Simulation summary

## interstitial copper impurity at the film-substrate interface of Si$_{0.5}$Ge$_{0.5}$ on Si(111), 0.65×10¹⁴ per cm²
r²SCAN results
remark: another sort of site lies lower; the alloy is an ordered stand-in
solute segregation energy ΔE$_{seg}$ referenced to a bulk-like site in Si: 0.00 eV
dopant energy at the interface relative to that in bulk Si$_{0.5}$Ge$_{0.5}$: -0.25 eV